First-principles data

With r²SCAN, we obtain for PbTa<sub>2</sub>Se<sub>4</sub> (space group Imm2, orthorhombic) a formation energy per atom of -0.8 eV atom⁻¹.
With r²SCAN, we obtain for NiPd<sub>2</sub>Be<sub>3</sub> (space group P4/mmm, tetragonal) a formation energy per atom of -0.5 eV atom⁻¹.
Calculations on KAuCd4As2 (space group R-3m) with GGA-PBE yield a formation energy per atom of -0.3 eV atom⁻¹.
Calculations on aktashite (Cu<sub>6</sub>Hg<sub>3</sub>As<sub>4</sub>S<sub>12</sub>) with HSE06 yield a formation energy per atom of -0.3 eV atom⁻¹.
With r2SCAN+rVV10, we obtain for La<sub>2</sub>Si<sub>4</sub>CN<sub>6</sub> (space group Pnma, orthorhombic) a formation energy per atom of -1.4 eV atom⁻¹.
When PbClF (P4/nmm) is measured, the formation enthalpy is -534.7 kJ/mol (298 K). Calculations on PbClF (space group P31m, trigonal) with r2SCAN+rVV10 yield a formation energy per atom of -2.0 eV atom⁻¹.
In the lab, Ga2O3 (C2/m) shows a formation enthalpy of -1089.1 kJ/mol (monoclinic, 298 K). With r2SCAN+rVV10, we obtain for monoclinic Ga<sub>2</sub>O<sub>3</sub> a formation energy per atom of -2.1 eV atom⁻¹.
Calculations on LiBa<sub>2</sub>AgPo<sub>4</sub> (space group P-4m2, tetragonal) with r2SCAN+rVV10 yield a formation energy per atom of -1.1 eV atom⁻¹.
With r²SCAN, we obtain for Na<sub>2</sub>BeSb (space group R-3m, rhombohedral) a formation energy per atom of -0.1 eV atom⁻¹.
Calculations on Cu<sub>3</sub>AuTiSe<sub>4</sub> (space group P-43m, cubic) with r2SCAN+rVV10 yield a formation energy per atom of -0.5 eV atom⁻¹.
With r2SCAN+rVV10, we obtain for NaLa<sub>3</sub>S<sub>4</sub> (space group Pm-3m, cubic) a formation energy per atom of -2.3 eV atom⁻¹.
Calculations on NaBa4Zn2Ga3Bi (space group P-6m2) with r²SCAN yield a formation energy per atom of -0.5 eV atom⁻¹.
With r²SCAN, we obtain for CuPSe3 (space group R-3) a formation energy per atom of -0.1 eV atom⁻¹.
Calculations on Mo11Rh (space group Immm) with r²SCAN yield a formation energy per atom of 0.1 eV atom⁻¹.
Calculations on Li<sub>2</sub>HfI<sub>6</sub> (space group R-3, rhombohedral) with r2SCAN+rVV10 yield a formation energy per atom of -1.2 eV atom⁻¹.
As measured, Mo2B (I4/mcm) has a formation enthalpy of -25.5 kcal/mol (298 K). With r²SCAN, we obtain for Mo2B (space group I4/m) a formation energy per atom of -0.3 eV atom⁻¹.